Computed values

r2SCAN run on Li2GeSiS4 (Pmn21) finished: energy of formation = -0.95 eV per atom
r2SCAN run on LaIrP (I41md) finished: electrons per atom (filled shells, P 3p) = 3.6, band centre from the Fermi level (filled shells, P 3p) = -4.00 eV
r2SCAN run on CoSn6Sb (C2/m) finished: resistivity times mean free path along worst axis = 45.9 ×10⁻¹⁶ Ω m²
r2SCAN run on LuGaF6 (Fm-3m) finished: volume = 16.1 Å³ per atom